Calculated properties

## molybdenum phosphide in P3m1, Nb_Mo defect, 1 in 18
DFT (r2SCAN) results
substitutional energy: -0.6 eV

## Pb6Se5Te in P-3m1
DFT (PBEsol) results
remark: doubtful: the gap is so narrow that the bands may be inverted
mh* (harmonic average over directions): 0.099 m₀

## Al5Ni3PtCo in P4mm, Ga_Al defect (site 5 of 5), 1 in 20
DFT (r2SCAN) results
cell length a: 2.855 Å
c-axis lattice parameter: 14.95 Å
average distance from the dopant site to its 8 nearest neighbors: 2.485 Å
volume change per atom: 0.065 %

## ZnNi7 in Fm-3m, Pt_Ni defect (next to 12 Ni), 1 in 28
DFT-LDA results
DOS near EF (about ±0.4 eV): 1.406 states/eV per atom
spin polarization ratio near the Fermi energy: -35.95 %
largest atomic spin magnetic moment: 0.447 μB

## MnRhP in P31m, Ru substituting for Rh, 1 in 9
hybrid DFT (HSE06) results
DOS near EF (about ±0.4 eV): 0.346 states/eV per atom
spin polarization ratio near the Fermi energy: -16.66 %
M_tot per cell: 31.64 μB
largest atomic spin magnetic moment: 3.975 μB

## Sb3AsS6 in Pmc21, sheet, 2 layers
SevenNet-l3i5+D3(BJ) (machine-learned potential) results
energy of cleavage: 0.6 J m⁻²

## Hf6InSb in Pm-3, Pb substituting for Sb, 1 in 4
DFT (r2SCAN) results
substitutional energy: 0.9 eV

## Al2NiPtCo4 in C2/m, neutral V_Co defect (next to 4 Al, 4 Co, 3 Ni and 1 Pt), 32-atom cell
DFT (PBEsol) results
DOS near EF (about ±0.4 eV): 1.096 states/eV per atom
spin polarization ratio near the Fermi energy: -52.41 %
M_tot per cell: 21.03 μB
largest atomic spin magnetic moment: 1.406 μB

## BiAsSe3 in R3m, 2D slab, 1 layer
optB88-vdW results
ionization potential (IP): 6.0 eV

## InAg3Au in R3m, (11-20) facet, 7.4 Å film
DFT (r2SCAN) results
nearest-neighbor distance averaged over all atoms: 2.821 Å
slab thickness between the outermost nuclei: 6.723 Å
closest atom–atom distance: 2.744 Å

## BiAu8In4Sb3 in Fmm2
PET-OMat-S (machine-learned potential) results
vt (polycrystal): 1.107 km/s
Debye temperature ΘD from the average sound velocity: 129.1 K

## PbFAt in P4/nmm, 2D slab, 2 layers
hybrid DFT (HSE06) results
CBM depth below vacuum: 4.0 eV

## Sn3Se4 in C2/m, (001) facet, 12.4 Å film
DFT (PBEsol) results
DOS near EF (about ±0.2 eV): 0.294 states/eV per atom

## RuNbP in Pnma, (001) facet, 7.1 Å film
DFT (r2SCAN) results
E_surf: 2.7 J m⁻²

## In2Zn3Ba2 in C2/m, Al_Zn defect (4-fold site), 1 in 12
PET-OMat-S (machine-learned potential) results
substitutional energy: 0.1 eV

## vanadium(III) chloride in R-3, 2D slab, 1 layer
DFT (r2SCAN) results
net magnetic moment μ: 0.5 μB/atom

## SrMg2Rh in Cmcm, (001) surface, 4.0 Å film
SOGGA results
calculated energy gap: 0.0 eV

## MoW5V6 in C2/m
hybrid DFT (HSE06) results
DOS near EF (about ±0.4 eV): 0.745 states/eV per atom

## CuNi6Co5 in Cmmm, Fe_Co defect (site 2 of 3), 1 in 15
HSEsol results
largest atomic spin magnetic moment: 3.348 μB

## Ir7Si in Fm-3m, neutral B_i defect, 32-atom cell
r2SCAN+rVV10 results
DOS near EF (about ±0.4 eV): 0.653 states/eV per atom

## AlAgPtY3Mg3 in P-6
SevenNet-0 (machine-learned potential) results
average volume per atom: 23 Å³ per atom

## chalcopyrite-type CuPN2, Ni_P defect, 1 in 8
DFT (PBEsol) results
remark: doubtful: the moment doesn't fit the electron count, so bands are partly filled on this k-mesh
M_tot per cell: 2.786 μB
largest atomic spin magnetic moment: 1.198 μB

## InAgTeSe in I212121
DFT (r2SCAN) results
Debye temperature ΘD from the average sound velocity: 165.0 K

## Au2Ni, film with its surfaces parallel to the (001) planes, about 13 Å thick, with Pd for the outermost Au
DFT-LDA results
WF: 5.1 eV

## TiNb in P4/mmm, (110) surface, 9.7 Å film
HSE12 results
WF: 4.9 eV

## BaAuZn2Ga in Fmm2
MACE-MPA-0 (machine-learned potential) results
remark: doubtful
average volume per atom: 23 Å³ per atom

## AlCuRhHf in F-43m, (110) facet, 4.4 Å film
optPBE-vdW results
DOS near EF (about ±0.2 eV): 1.052 states/eV per atom

## BeZnTeSe in Pmc21
DFT (PBEsol) results
mh* (harmonic average over directions): 0.367 m₀
arithmetic mean of the Voigt and Reuss shear moduli: 33.71 GPa
Hill-averaged Young's modulus: 85.57 GPa
Γ-point frequency of the computational cell's topmost phonon branch: 480.8 1/cm
mixing energy relative to BeZnTe2 and BeZnSe2 in the Pmc21 structure: 37.21 meV atom⁻¹
Poisson's ratio (Hill): 0.269

## Cu4Ti3 in I4/mmm, Cd_Ti defect (10-fold site), 1 in 15
DFT (r2SCAN) results
cell length a: 3.116 Å
c-axis lattice parameter: 19.88 Å
average distance from the dopant site to its 10 nearest neighbors: 2.702 Å
volume change per atom: 0.637 %

## In2GaBP4 in Pm, neutral Li interstitial, 32-atom cell
RS-DDH results
remark: doubtful: the k-mesh, or the interpolation on it, may be too coarse
calculated energy of the lowest unoccupied state relative to the highest occupied state: 0.124 eV

## Zn2HgBe3Te6 in P3m1, Cl_Te defect (next to 3 Be and 1 Zn), 1 in 18
hybrid DFT (HSE06) results
remark: doubtful: it includes the strain energy of another functional's geometry
substitutional energy: 1.3 eV

## Zn2Sc2O5 in R3m, neutral Zn_Sc defect (5-fold site), 36-atom cell
DFT (r2SCAN) results
calculated largest energy gap near the Fermi level: 2.968 eV
calculated energy of the lowest unoccupied state relative to the highest occupied state: 0.000 eV